Calculated properties

MnFeGa (space group I4mm), (110) surface, 7.3 Å film
functional: HSE06
remark: doubtful: it includes the strain energy of another functional's geometry
E_surf: 0.5 J/m2

TaTi3(100) surface (space group Imm2, no. 44), thickness t = 7.0 Å
functional: PBEsol
E_surf: 2.3 J/m2

Sc2HfPd3Ge3 (space group Amm2), (110) surface, 7.3 Å film
functional: PET-MAD-S 1.6 (machine-learned potential)
E_surf: 2.0 J/m2

ordered CdS0.4Se0.6(100) surface (space group C2, no. 5), thickness t = 14.2 Å
functional: HSE06
E_surf: 0.7 J/m2